DFT results

Within r2SCAN on a learned potential's paths, Ba migration by the vacancy mechanism in BaGeO3 (P212121) (charge: 2, path: the easiest that leads in all three directions) is found to have a migration barrier in all three directions of 1.45 eV.